Calculated properties

WMoTe4 (space group Cm) (at 3 GPa) was studied in GW (G₀W₀@PBE), where its calculated band-gap energy equals 0.80 eV.
GeSc2Sb2Te7 (space group P3m1) was studied in rVV10, where its calculated band-gap energy equals 0.45 eV.
Within rev-vdW-DF2, W2SSe3 (space group P-3m1) (at 1.5 GPa) is found to have a calculated band-gap energy of 0.54 eV.
Within rSCAN, LuSbP (space group C2, #5) (with the lattice vectors of LuSbAs) is found to have a calculated band-gap energy of 0.00 eV.
Ge3Si3N8 (space group R3, #146) (biaxially strained by +1.6% in the (0001) plane, cell otherwise fixed) was studied in DFT (LDA), where its calculated band-gap energy equals 2.76 eV.
Sr2Sn2O5Te (space group I422, #97) (P = 2 GPa) was studied in DFT-HSE06, where its calculated band-gap energy equals 0.00 eV.
Within DFT-HSE06, Sr2ZrTiO6 (space group I4/m, #87) is found to have a calculated band-gap energy of 4.13 eV.
AlGaAs2 (space group Cm, #8) was studied in PBEsol+D3(BJ), where its calculated band-gap energy equals 0.79 eV.